[transition-state theory on rev-vdW-DF2//r2SCAN+rVV10] amorphous HfO2 with 6.7 OH/nm², reaction HfCl4 → HfCl3* + Cl* at a full inhibitor layer of butyl(dimethylamino)dimethylsilane (bound by SiMe2(nBu)(NMe2) + H* → SiC6H15* + C2H7N; 2.5 per nm²), 1.19 nm² cell, gas at 10 Pa (remark: not checked against measurements; from a constrained structure, not a true saddle; in the adsorbed product the ligand only bridges to the surface; one patch of a glass that a learned potential made; other bonds change too; the top may be a constrained point on the way into the layer; the top of the way in, as none of the reaction's own was located; with estimated vibrations): log10 of the reverse rate constant in s⁻¹ at 250 °C = -9.9